free-standing HfO2 slab (parent phase: tetragonal P42/nmc, orientation: (101), cation layers: 6), indices referred to a 3.6 × 3.6 × 5.2 Å cell, clean surfaces, 2 Sm substituting for Hf and 1 O vacancy per 45 Å² surface cell, dopants in the second cation layer from the surface | one-shot HSE06 on r²SCAN+rVV10 orbitals and geometries (remark: not checked against measurements; the doped film is only metastable) | solution energy (taking up bixbyite Sm2O3 and giving off monoclinic HfO2): -0.719 eV per Sm